Relaxed structures from a DFT study of the reaction B-O + H2S → B-SH + H-O of one molecule with one B-O bond in borophosphosilicate glass with three B and two P to 14 Si (modelled as Si28B6P4O75)

They can include metastable forms, forms that only their symmetry keeps from distorting, and reference structures, such as a clean host or a free molecule. Many lattices were held, and may come from another functional. Learned potentials proposed many of the starting structures, and made any amorphous part.

A cell of the film after the reaction (6 B, 2 H, 75 O, 4 P, 1 S and 28 Si atoms), relaxed in r2SCAN+rVV10:
116
Lattice="11.6022 -0.2262 0.2442 -0.2275 11.764 -0.137 0.246 -0.1383 11.7051" pbc="T T T"
Si 5.935 8.524 0.069
O 1.669 8.874 0.122
O 4.998 9.821 0.301
O 10.671 0.592 0.499
O 8.23 1.578 0.538
O 2.591 3.377 0.6
O 5.23 7.151 0.578
O 9.714 3.626 0.808
Si 10.29 5.13 0.813
O 8.286 10.851 0.791
O 7.313 8.694 0.902
O 0.218 5.427 1.091
Si 9.228 0.509 1.221
O 5.002 0.639 1.23
O 2.768 10.695 1.424
Si 4.419 10.853 1.391
O 4.5 4.754 1.545
B 7.983 9.729 1.493
O 9.338 6.156 1.606
P 2.128 9.272 1.551
O 7.015 5.595 1.7
P 3.106 4.069 1.768
Si 5.455 6.062 1.761
B 1.018 5.873 2.093
B 8.104 6.287 2.166
O 3.025 8.292 2.159
O 0.778 9.501 2.337
O 2.224 5.241 2.37
O 9.478 0.84 2.803
O 8.365 9.664 2.79
O 5.08 10.498 2.814
O 0.666 6.942 2.862
O 3.319 3.108 2.994
O 5.14 6.637 3.212
O 7.971 7.113 3.239
Si 0.232 8.378 3.421
Si 8.666 8.46 3.821
O 10.269 8.306 3.899
O 7.419 0.907 4.092
S 10.295 5.04 4.21
P 8.966 0.718 4.275
Si 4.622 10.195 4.329
O 3.013 10.271 4.41
Si 3.685 2.675 4.524
O 5.199 2.13 4.574
H 9.303 4.298 4.72
Si 4.974 7.125 4.718
O 5.063 8.738 4.821
O 0.93 8.698 4.86
O 9.174 11.311 4.883
O 9.39 2.07 4.993
O 2.756 1.476 5.078
O 1.208 5.257 5.13
Si 6.209 1.031 5.186
O 0.167 1.523 5.206
O 3.542 6.591 5.242
O 7.933 8.681 5.236
O 5.278 11.353 5.256
O 3.515 3.976 5.451
B 11.532 4.564 5.461
Si 1.92 9.821 5.502
O 6.23 6.629 5.639
Si 2.693 5.331 5.784
O 1.164 11.164 5.949
Si 1.485 1.002 5.965
H 0.071 7.662 6.013
Si 10.581 2.136 6.136
Si 7.34 7.622 6.302
O 11.132 3.641 6.391
O 6.841 1.538 6.579
O 8.64 6.748 6.817
O 11.15 6.782 6.771
O 2.615 9.126 6.779
O 1.455 1.671 7.43
O 2.585 5.478 7.367
P 9.903 7.421 7.489
O 9.91 8.876 7.539
O 10.115 1.594 7.56
O 6.669 8.341 7.575
Si 6.749 1.328 8.178
Si 2.961 9.496 8.308
O 5.513 0.344 8.482
O 2.9 11.101 8.511
O 4.408 8.962 8.723
O 8.066 0.64 8.802
O 5.258 6.458 8.817
Si 5.705 8.01 8.817
Si 1.856 2.189 8.909
O 6.51 2.763 8.887
Si 2.059 5.253 8.864
O 9.911 6.679 8.864
Si 9.596 1.111 8.999
O 3.456 1.928 9.016
O 1.53 3.746 9.058
O 0.844 6.252 9.135
Si 4.108 0.467 9.245
O 1.832 8.844 9.242
O 10.483 -0.088 9.625
B 4.65 5.566 9.661
O 3.295 5.584 9.846
Si 11.058 6.507 9.996
O 1.084 1.371 10.064
O 9.693 2.348 10.06
O 6.482 8.302 10.199
O 5.396 4.652 10.326
Si 6.274 3.329 10.394
Si 0.961 9.12 10.555
O 0.512 10.639 10.674
Si 11.608 0.052 10.792
O 4.305 0.242 10.833
O 11.297 7.898 10.796
O 10.48 5.395 10.967
O 7.696 3.684 11.075
O 5.583 2.205 11.318
Si 8.966 2.772 11.454
B 5.035 1.033 11.688
